the RPA on formation and cohesion (on r2SCAN's orbitals) predicts that alpha-B2O3 (P3121) has a cohesive energy by the RPA of 6.29 eV per atom and a formation energy by the RPA of -2.58 eV per atom. When it is measured, the cohesive energy is 6.4718 eV per atom (hexagonal, 0 K) and the formation enthalpy is -1273.5 kJ/mol (hexagonal, 298 K).
the RPA on formation and cohesion (on r2SCAN's orbitals) gives BaSi$_{6}$N$_{8}$ (Imm2, No. 44) a cohesive energy by the RPA of 5.69 eV per atom and a formation energy by the RPA of -1.24 eV per atom.
the RPA on formation and cohesion (on r2SCAN's orbitals) gives Ca$_{4}$Al$_{2}$Si$_{2}$O$_{11}$ (C2, No. 5) a cohesive energy by the RPA of 5.89 eV per atom and a formation energy by the RPA of -3.33 eV per atom.
the RPA on formation and cohesion (on r2SCAN's orbitals) gives Co$_{3}$Ga intermetallic (P6$_{3}$/mmc, No. 194) a cohesive energy by the RPA of 3.88 eV per atom.
the RPA on formation and cohesion (on r2SCAN's orbitals) gives the calcium nickel arsenide CaNi$_{2}$As$_{2}$ (I4/mmm, No. 139) a cohesive energy by the RPA of 3.79 eV per atom.
the RPA on formation and cohesion (on r2SCAN's orbitals) predicts that the sodium chloride NaCl has a cohesive energy by the RPA of 3.23 eV per atom and a formation energy by the RPA of -2.15 eV per atom. In experiments on it, the cohesive energy is 3.28 eV per atom and the formation enthalpy is -411.4 kJ/mol (298 K).
the RPA on formation and cohesion (on r2SCAN's orbitals) predicts that antiperovskite Ni$_{3}$CdN has a cohesive energy by the RPA of 3.79 eV per atom and a formation energy by the RPA of -0.078 eV per atom.
the RPA on formation and cohesion (on r2SCAN's orbitals) gives Y$_{3}$CS$_{2}$ (Immm, No. 71) a cohesive energy by the RPA of 6.05 eV per atom and a formation energy by the RPA of -1.81 eV per atom.
the RPA on formation and cohesion (on r2SCAN's orbitals) predicts that Mg$_{7}$Hf(BO$_{3}$)$_{6}$ (R-3, No. 148) has a cohesive energy by the RPA of 5.89 eV per atom and a formation energy by the RPA of -2.96 eV per atom.
the RPA on formation and cohesion (on r2SCAN's orbitals) predicts that the magnesium cadmium sulfide MgCd$_{3}$S$_{4}$ (P-43m, No. 215) has a cohesive energy by the RPA of 2.93 eV per atom and a formation energy by the RPA of -1.01 eV per atom.
the RPA on formation and cohesion (on r2SCAN's orbitals) predicts that monoclinic MnCO3 (P2/c, monoclinic) has a cohesive energy by the RPA of 5.13 eV per atom.
the RPA on formation and cohesion (on r2SCAN's orbitals) predicts that Cr$_{5}$Ga intermetallic (Cmmm, No. 65) has a cohesive energy by the RPA of 3.50 eV per atom and a formation energy by the RPA of -0.021 eV per atom.
the RPA on formation and cohesion (on r2SCAN's orbitals) gives the cobalt nickel silicide CoNi$_{3}$Si$_{4}$ (P2$_{1}$/m, No. 11) a cohesive energy by the RPA of 4.75 eV per atom.
the RPA on formation and cohesion (on r2SCAN's orbitals) gives the titanium iron cobalt silicide TiFeCoSi (F-43m, No. 216) a cohesive energy by the RPA of 4.86 eV per atom.
the RPA on formation and cohesion (on r2SCAN's orbitals) gives the titanium sulfide Ti$_{3}$S (I-4, No. 82) a cohesive energy by the RPA of 4.97 eV per atom.
the RPA on formation and cohesion (on r2SCAN's orbitals) gives Ba8As5H (C2) a cohesive energy by the RPA of 3.40 eV per atom.